Calculated properties

[DFT-HSE06] Ga3PdCa3Ge2 (10-10) surface [P-62m, hexagonal], 6.0 Å thick: density of states N(E) averaged over approximately EF ± 0.2 eV = 0.592 states/eV per atom
[PET-MAD-S 1.6 (machine-learned potential)] Ti2Ge [P63/mmc, hexagonal]: volume = 15.7 Å³ per atom
[rVV10] ZrTeS4 [P2/m, monoclinic], nanosheet, 1 monolayer (remark: doubtful): me* = 0.23 m0
[SevenNet-l3i5 (machine-learned potential)] MnPt3Cu [Cmcm], (001) surface, 5.8 Å film (remark: not the ground state): surface energy γ = 1.85 J/m^2